When an O atom (bonded to 1 In, 1 Ga and 1 Zn at 1.87 to 2.09 Å) in amorphous InGaZnO4 (defect-free, quenched sample 1) is calculated with HSE06 on r2SCAN geometries (remark: such values missed their lab check; a learned potential made the glass), the C_Q(¹⁷O) is 4.44 MHz.
When an O atom (bonded to 2 Ga and 1 Zn; 3.40 Å from the defect) at an O vacancy holding one H (charge -1; as H on metal; the missing O was bonded to 2 Ga and 1 Zn; nearest metals Ga at 1.3 Å, Ga at 2.0 Å, Zn at 2.1 Å, Ga at 3.1 Å and Ga at 3.3 Å) in a-Ga-Zn-O (cation ratio Ga:Zn = 2:1) is calculated with LAK on r2SCAN geometries (remark: such values missed their lab check; a learned potential made the glass; metals trap two of the electrons, and in HSE06 such forms are almost never as stable as charge +1), the C_Q(¹⁷O) is 4.88 MHz.
We ran DFT (r2SCAN) on an O atom (neighbours Zn at 1.96 Å (which has 4 O), In at 2.18 Å (6 O), In at 2.26 Å (6 O), In at 2.38 Å (6 O); 3.27 Å from the defect) at an O vacancy (charge 0; the missing O was bonded to 1 In and 3 Zn; nearest metals Zn at 1.8 Å, Zn at 1.8 Å, Zn at 1.8 Å, In at 2.2 Å and Zn at 3.1 Å) in amorphous In-Zn oxide (In:Zn = 1:3) (remark: such values missed their lab check; a learned potential made the glass; includes a lasting rearrangement of the glass) and found that its C_Q(¹⁷O) is 2.13 MHz and its quadrupole asymmetry parameter η is 0.22.
When an O atom (neighbours Ga at 1.81 Å (which has 4 O), In at 2.08 Å (6 O), In at 2.24 Å (5 O); 3.18 Å from the defect) at interstitial H (charge -1; as H on metal; nearest metals In at 1.7 Å, In at 3.1 Å, In at 3.3 Å, Ga at 3.6 Å and Zn at 3.7 Å) in amorphous In-Ga-Zn oxide (In:Ga:Zn = 3:1:2) is calculated with DFT (r2SCAN) (remark: such values missed their lab check; a learned potential made the glass; usually not the lowest form at this charge), the C_Q(¹⁷O) is 3.47 MHz and the quadrupole asymmetry parameter η is 0.48.
When an O atom (bonded to 3 In; 3.80 Å from the defect) at an O vacancy holding two H (charge +2; as one H on metal and a hydroxyl; the missing O was bonded to 4 In; nearest metals In at 2.1 Å, In at 2.2 Å, In at 2.3 Å, In at 2.7 Å and In at 3.6 Å) in In-Ga-Zn oxide (amorphous, 4:1:1 metal atomic ratio) is calculated with DFT (r2SCAN) (remark: such values missed their lab check; a learned potential made the glass; includes a lasting rearrangement of the glass), the C_Q(¹⁷O) is 5.62 MHz and the quadrupole asymmetry parameter η is 0.26.
When an O atom (bonded to 3 Ga; 3.13 Å from the defect) at an O vacancy (charge 0; the missing O was bonded to 1 Ga and 3 Zn; nearest metals Zn at 1.5 Å, Ga at 1.5 Å, Zn at 2.0 Å, Zn at 2.3 Å and Zn at 3.4 Å) in amorphous In-Ga-Zn oxide (In:Ga:Zn = 1:3:6) is calculated with DFT (r2SCAN) (remark: such values missed their lab check; a learned potential made the glass), the C_Q(¹⁷O) is 5.33 MHz and the quadrupole asymmetry parameter η is 0.59.
We ran HSE06 on r2SCAN geometries on an O atom (bonded to 2 In and 1 Ga; 2.78 Å from the defect) at an O vacancy (charge +2; the missing O was bonded to 4 In; nearest metals In at 2.3 Å, In at 2.3 Å, In at 2.5 Å, In at 3.0 Å and In at 3.2 Å) in a-In-Ga-O (cation ratio In:Ga = 3:1) (remark: such values missed their lab check; a learned potential made the glass; includes a lasting rearrangement of the glass) and found that its C_Q(¹⁷O) is 5.64 MHz.
When an O atom (bonded to 4 In; 3.08 Å from the defect) at interstitial H (charge -1; as H on metal; nearest metals In at 1.9 Å, In at 1.9 Å, Zn at 2.8 Å, Zn at 2.9 Å and In at 3.1 Å) in a-In-Zn-O (cation ratio In:Zn = 5:1) is calculated with LAK on r2SCAN geometries (remark: such values missed their lab check; a learned potential made the glass; usually not the lowest form at this charge; includes a lasting rearrangement of the glass), the C_Q(¹⁷O) is 2.67 MHz.